formula  space group  case  functional  remark  result
diamond-cubic Ge  Fd-3m  K migration by the interstitial mechanism, path: the lowest for long-range travel, charge +1  DFT-r2SCAN  -  diffusion energy barrier 1.38 eV
Mo2N  I4_1/amd  migration of the titanium interstitial  optB86b-vdW on r2SCAN geometries  not checked against measurements; the host's order may not be its lowest; the perfect host can distort, which makes this less sure; a lower, rearranged form of the interstitial may be missing; a lower path may be missing  activation energy for migration in the [100] direction 0.32 eV; migration barrier in all three dimensions 0.53 eV; highest saddle-point energy along the Ti diffusion path relative to bulk Ti 4.71 eV